Calculated properties

unsupported 2-cation-layer Hf$_{0.5}$Zr$_{0.5}$O$_2$ (001) slab cleaved from the tetragonal P42/nmc phase, indexed on a 3.6 × 3.6 × 5.2 Å cell, Hf and Zr in alternate planes, bare, held to its symmetry by r2SCAN+rVV10 (remark: not checked against measurements; keeps its phase only while its symmetry is held) => effective coordination number (ECoN) of cation layer 1, counted from the surface (average of the two surfaces) 4.5
(0001)-cut slab of B4 (wurtzite, P63mc) ZnO with 4 cationic layers and vacuum on both sides, 2×2 cell, with 2 × (OH⁻ added on the positive face and H⁺ added on the negative face) per 36 Å² cell by r2SCAN+rVV10 (remark: not checked against measurements) => effective coordination number (ECoN) of cation layer 1 from the positive polar face 4.3, effective coordination number (ECoN) of cation layer 2 from the positive polar face 4.0, effective coordination number (ECoN) of cation layer 3 from the positive polar face 4.0, effective coordination number (ECoN) of cation layer 4 from the positive polar face 3.8
m-HfO$_2$ (011) slab in vacuum (P21/c, 8 cation layers), with 1 × (3 O replaced by 2 N) on each face per 37 Å² cell by r2SCAN+rVV10 (remark: not checked against measurements) => effective coordination number (ECoN) of cation layer 1, counted from the surface (average of the two surfaces) 4.8, effective coordination number (ECoN) of cation layer 2, counted from the surface (average of the two surfaces) 6.1, effective coordination number (ECoN) of cation layer 3, counted from the surface (average of the two surfaces) 6.7, effective coordination number (ECoN) of cation layer 4, counted from the surface (average of the two surfaces) 6.7
unsupported 5-cation-layer ZrO$_2$ (101) slab cleaved from the tetragonal P42/nmc phase, indexed on a 3.6 × 3.6 × 5.2 Å cell, with 1 × (3 O replaced by 2 N) on each face per 45 Å² cell by r2SCAN+rVV10 (remark: not checked against measurements; it may have no barrier to the lower form; only metastable) => eff. coordination no., cation layer 1 from the higher-vacuum-level side 5.5, eff. coordination no., cation layer 2 from the higher-vacuum-level side 6.4, eff. coordination no., cation layer 3 from the higher-vacuum-level side 6.3, eff. coordination no., cation layer 4 from the higher-vacuum-level side 6.3, eff. coordination no., cation layer 5 from the higher-vacuum-level side 5.5
free-standing fluorite-type CeO$_2$ (Fm-3m) nanosheet with (111) faces and 4 cation layers, bare by r2SCAN+rVV10 (remark: not checked against measurements) => effective coordination number (ECoN) of cation layer 1, counted from the surface (average of the two surfaces) 7.0, effective coordination number (ECoN) of cation layer 2, counted from the surface (average of the two surfaces) 8.0